compound	case	functional	remark	Si 2p3/2 core-level shift with respect to Si bound to 3 Cl and another Si in gaseous Si₂Cl₆ [eV]
amorphous SiO₂ with 4.1 OH groups/nm²	Si atom (in Cl3Si2; bonded to Si, and to 3 O of the surface) of the adsorbed product of the step O-H* + (O)2Si(SiCl3)Cl* → (O)3Si(SiCl3)* + HCl (earlier: Si2Cl6 binds at O-H and loses Cl as HCl, then the grafted group loses Cl as HCl to another O-H; SiCl3 = trichlorosilyl), coverage 0.69 per nm²	PBEsol ΔSCF on r2SCAN+rVV10 geometries	not checked against measurements; one small patch, and a learned potential made the glass; the surface is metastable, as it has a lower form; the product may have lower forms	-0.49